Computed values

At the DFT-r2SCAN level, In3RhSc4 [P4/mmm] shows a shear modulus G of 40 GPa and a tensile modulus of 104 GPa. According to DFT-r2SCAN, Ni3Zn [I4/mmm] has a shear modulus G of 80 GPa and a tensile modulus of 211 GPa. At the DFT-r2SCAN level, Ge6Mn6Zr [P6/mmm] shows a shear modulus G of 103 GPa and a tensile modulus of 250 GPa. At the DFT-r2SCAN level, Hf4N6Sc [C2/m] shows a shear modulus G of 157 GPa and a tensile modulus of 381 GPa.